Simulation summary

crystal & space group & case & method & remark & result \\
\hline
TaFe6Si6 & Cmmm & - & TPSS & doubtful & density of states within about 0.4 eV of the Fermi level 0.800 states/eV per atom; largest spin moment on one atom 1.385 μB \\
W$_{3}$AlC$_{2}$ & No. 194 & at the lattice parameters of Ta$_{3}$AlC$_{2}$ & GGA-PBE & - & density of states within about 0.4 eV of the Fermi level 0.684 states/eV per atom \\
C14 TiMn$_{2}$ & - & - & GGA-PBE & - & density of states within about 0.4 eV of the Fermi level 1.320 states/eV per atom \\
ZrNbN$_{2}$ & No. 166 & - & GGA-PBE & - & density of states within about 0.4 eV of the Fermi level 0.370 states/eV per atom \\
Zr$_{3}$Al$_{3}$C$_{5}$ & No. 194 & -1.5% uniaxial deformation along [1-100] & GGA-PBE & - & density of states within about 0.4 eV of the Fermi level 0.094 states/eV per atom; energy relative to the unstrained cell 3.285 meV/atom; uniaxial stress, positive in tension -5.635 GPa \\
ZnNi$_{2}$O$_{4}$ spinel & - & - & AM05 & - & density of states within about 0.4 eV of the Fermi level 0.573 states/eV per atom; spin polarisation near the Fermi level 72.35 %; largest spin moment on one atom 0.731 μB \\
HgBi$_{2}$ & No. 69 & - & GGA-PBE & - & density of states within about 0.4 eV of the Fermi level 0.391 states/eV per atom; highest zone-centre vibration of the computed cell 101.8 cm⁻¹ \\
MnCo & No. 166 & +2% uniaxial deformation along [11-20] & GGA-PBE & - & density of states within about 0.4 eV of the Fermi level 1.630 states/eV per atom; spin polarisation near the Fermi level 5.94 %; largest spin moment on one atom 0.711 μB; energy relative to the unstrained cell 4.169 meV/atom; uniaxial stress, positive in tension 6.281 GPa \\
CaMnN2 & P63/mmc & spins ferromagnetic & DFT-LDA & - & density of states within about 0.4 eV of the Fermi level 0.280 states/eV per atom; spin polarisation near the Fermi level 5.18 %; largest spin moment on one atom 2.610 μB \\
Pb3Hg3S2Se4 & P4mm & - & SCAN & doubtful & density of states within about 0.4 eV of the Fermi level 0.201 states/eV per atom \\
HfTa$_{3}$O$_{8}$ & No. 47 & - & PBEsol+U & - & density of states within about 0.4 eV of the Fermi level 0.390 states/eV per atom \\
TiCo$_{2}$PdSi$_{8}$ & No. 123 & - & r²SCAN & - & density of states within about 0.4 eV of the Fermi level 0.283 states/eV per atom \\
NiAgIn & P3m1 & on the lattice of NiCuIn & GGA-PBEsol & - & density of states within about 0.4 eV of the Fermi level 0.454 states/eV per atom \\
LiInTe$_{2}$ & No. 74 & - & GGA-PBEsol & doubtful & density of states within about 0.4 eV of the Fermi level 0.345 states/eV per atom \\
ReSeO$_{6}$ & No. 191 & at 3 GPa & DFT-LDA & doubtful & density of states within about 0.4 eV of the Fermi level 0.204 states/eV per atom \\
ReTiMo$_{2}$Te$_{8}$ & No. 25 & [100], [010] shear strain component = +3.38% & rVV10 & - & density of states within about 0.4 eV of the Fermi level 0.604 states/eV per atom; energy relative to the unstrained cell 1.701 meV/atom; shear stress 0.503 GPa \\